compound  space group  system  functional  remark  result
(2×1)-reconstructed Si(001) slab with the remaining surface sites capped by H atoms  -  reaction Al(CH3)3(g) → Al(CH3)2* + CH3* (dissociative adsorption) at the two atoms of one dimer (bare Si and bare Si), lateral cell size 2.36 nm²  r2SCAN+rVV10  not checked against measurements  initial-state adsorption energy ΔE_ads (negative if energetically favourable) -0.87 eV; reaction energy relative to the separated reactants -2.73 eV
amorphous SiO2 with 4.1 OH/nm²  -  bis(cyclopentadienyl)dimethylhafnium adsorbed on a full inhibitor layer of butylphosphonic acid (bound by BuPO3H2 + OH* → PC4H10O3* + H2O; 3.4 per nm²), less one molecule per cell,, 10 Pa gas pressure, 1.45 nm² cell  transition-state theory on optB88-vdW//r2SCAN+rVV10  not checked against measurements; one patch of a glass that a learned potential made; the slab has a lower form; with estimated vibrations  log10 of the equilibrium fractional coverage by the intact molecule at 250 °C, ignoring reactions -3.8
AlMe3 adsorbed on bare GaSb(110)  -  coverage 0.63 per nm², intact  r2SCAN+rVV10  -  energy cost of deforming the surface to its adsorbed geometry 0.51 eV; adsorbate preparation energy 2.33 eV; adsorbate-slab interaction energy, excluding deformation energies -3.88 eV; nonlocal dispersion contribution to the adsorption energy -0.35 eV
third intermediate in the aqueous cleavage of the Si-N bond of Si(NH2)2-NH in the ring Si(NH2)2NH(SiH2NH)2 (a cluster model of silicon nitride) by F⁻  -  3 further explicit waters, etchant at 1 mol/L, associative path; at this point: adduct  ωB97M-V/SMD//B3LYP-D4  -  Wiberg bond index of the Si–N bond to the leaving group 0.40; IAO atomic charge at the Si centre 1.75 e; leaving N atom charge (IAO) -0.97 e; Wiberg bond order of the new Si–F bond 0.47
amorphous In-Ga oxide (In:Ga = 1:1)  -  O atom (bonded to 1 In and 2 Ga; 2.86 Å from the defect) at an O vacancy holding two H (charge 0; as two H on metals; the missing O was bonded to 1 In and 2 Ga; nearest metals Ga at 1.8 Å, In at 2.1 Å, Ga at 2.9 Å, Ga at 3.0 Å and Ga at 3.3 Å)  DFT-r2SCAN  such values missed their lab check; a learned potential made the glass; includes a lasting rearrangement of the glass  C_Q(¹⁷O) 5.55 MHz; asymmetry parameter η of the electric field gradient tensor 0.36
strontium and molybdenum co-doped tetragonal-phase ZrO2 (P42/nmc), at 3.12% and 3.12% of cation sites, respectively  -  fully relaxed Zr30SrMoO64 supercell, one special quasi-random structure  DFT-r2SCAN  not checked against measurements  tr(ε_∞)/3 5.07
thiophene adsorbed on TiN(111), with a full layer of NH in the places of the next N  -  1.08 intact molecules per nm²  rev-vdW-DF2  not checked against measurements; an idealized termination  adsorption energy, negative when adsorption is favourable -0.37 eV
Si(001)-(2×1) with H on the surrounding sites and one C atom in the nearest non-bonded equivalent top-layer site  -  reaction Si2H6(g) → SiH3* + SiH3* (dissociative adsorption) at the two atoms of one dimer (bare Si and bare Si), lateral cell area of 2.36 nm²  r2SCAN+rVV10  not checked against measurements  binding energy before reaction (negative if bound) -0.43 eV; reaction energy relative to the separated reactants -2.64 eV
Co (0001), bare  -  reaction MoCp2H2 → C10H11Mo* + H* (by C-H scission; MoCp2H2 = bis(cyclopentadienyl)dihydridomolybdenum), 10 Pa gas pressure, 0.84 nm² cell  transition-state theory on optB88-vdW//r2SCAN+rVV10  r2SCAN+rVV10 missed its lab check on sticking probabilities; a higher saddle may lie on the way; assumes that the H is carried off; crowded by its periodic images; the adsorbed molecule has a nearly broken bond; with estimated vibrations  log10 of the net turnover frequency in s⁻¹ at 150 °C, neglecting competing reactions 4.2; log10 of the net turnover frequency in s⁻¹ at 250 °C, neglecting competing reactions 4.2; log10 of the net turnover frequency in s⁻¹ at 350 °C, neglecting competing reactions 4.1; log10 of the net turnover frequency in s⁻¹ at 450 °C, neglecting competing reactions 4.1
metallic rhodium (Rh)  Fm-3m  C interstitial, minimum-energy position, CN = 6 (C–Rh), via dissociation of CH4 into dissolved C and free H2  DFT-r2SCAN  this method missed its lab check on heats of solution  energy of solution ΔE_sol (ZPE not included) 2.33 eV; heat of solution with zero-point correction 1.76 eV
amorphous Al2O3 with 7.2 OH per nm²  -  reaction Ru(chd)(CO)3 → Ru(chd)(CO)2* + CO (Ru(chd)(CO)3 = tricarbonyl(1,3-cyclohexadiene)ruthenium), 1.11 nm² cell, gas at 10 Pa  transition-state theory on HSE06-D3(BJ)//r2SCAN+rVV10  not checked against measurements; one patch of a glass that a learned potential made; other bonds change too; the slab has a lower form  k_B T² d ln k_des/dT for the gaseous product at 250 °C 0.18 eV; common logarithm of k_des in s⁻¹ for the volatile product at 250 °C 12.5
zinc-blende AlAs  F-43m  vacancy of As next to interstitial H, in its lowest form at each charge  DFT-r2SCAN  not checked against measurements  acceptor ionization energy (−1/0) 1.57 eV; pressure coefficient of ε(0/-1) − E_V -5 meV/GPa; d(E_C − E_T)/dp, 0/-1 level -15 meV/GPa
cleavage of the Ti–O bond by H3PO4 in water for the Ti(OH)3-OTi(OH)3 cluster model of TiO2  -  3 additional explicit water molecules, 1 M etchant, pathway in which the metal first binds the incoming group  LC-ωPBE-D3(BJ)/SMD//B3LYP-D4  this method missed its lab check; the change with temperature is unreliable; rough, as its top isn't a saddle; B3LYP-D4 and ωB97M-V disagree, so the saddle may be misplaced; the metal has fewer neighbors than in many solids, so may react far more easily than its film; the metal may hold too few waters; ωB97M-V's barriers on metals are below measured ones; forms with a further bridge, which can be much lower, were left out  log10 of the Eyring rate constant per bond (s⁻¹) at 80 °C and 1 M etchant 6.9; log10 of the Eyring rate constant per bond (s⁻¹) at 160 °C and 1 M etchant 8.1
Zr-O bond breaking by HF(aq) plus H3O⁺(aq) in ZrO2 modeled as a Zr(OH)3-OZr(OH)3 cluster  -  pathway with the new ligand coordinating to the metal first, 3 additional explicit waters, preformed etchant complex at 1 mol/L  B3LYP-D4/C-PCM  this method missed its lab check; the metal has fewer neighbors than in many solids, so may react far more easily than its film; the metal may hold too few waters; ωB97M-V's barriers on metals are below measured ones; forms with a further bridge, which can be much lower, were left out  Gibbs free energy at 25 °C of the upper point relative to the lower point (points taken from the ωB97M-V barrier) 48.6 kJ mol⁻¹
BaPdSn3  I4mm  crystal structure from r2SCAN  DFT-HSE06  -  ρλ along the a axis at constant λ 17.5 ×10⁻¹⁶ Ω m²; ρλ along the c axis at constant λ 26.2 ×10⁻¹⁶ Ω m²; ρ_0λ from the directionally averaged conductivity in the constant-mean-free-path approximation 19.7 ×10⁻¹⁶ Ω m²
porous OSG (SiCOH) with CH3/Si = 2/3 (Si27C18O45H54 cell)  -  reaction Si-O + HBr → Si-Br + H-O of one molecule with one Si-O bond, scission of one 1.64 Å bond chosen for its low-lying transition state, with 3 O and 1 C around the attacked silicon and 2 Si subtending 128° at the leaving oxygen  PBE0-D3(BJ) on r2SCAN+rVV10 geometries  barely checked against measurements; the glass is a bond-switching model; probably about 0.2 eV too low, to judge by coupled cluster on molecules  reaction barrier measured from the free molecule and the empty glass 0.77 eV; activation energy relative to the molecule's lowest-energy state next to the bond 1.13 eV